With r²SCAN, we obtain for Pt$_{2}$Sn$_{5}$ (R$\bar{3}$m) a formation energy of -0.31 eV/atom. Calculations on YCuPO (P4/nmm) with r²SCAN yield a formation energy of -1.94 eV/atom. Calculations on BaPr$_{2}$Cu$_{2}$ (Cmmm) with r2SCAN+rVV10 yield a formation energy of -0.03 eV/atom. Calculations on Bi$_{2}$Te (P$\bar{3}$m1) with r2SCAN+rVV10 yield a formation energy of -0.01 eV/atom.